Compound	Symmetry	System	Theory	Depth of the donor charge transition level from the CBM [eV]	Acceptor level position above E_v [eV]	Deepest defect energy level (above the VBM or below the CBM, whichever is closer) [eV]
Ca2BiI	I41/amd	interstitial H	r²SCAN+rVV10, against HSE06's band edges	0.89	0.73	0.73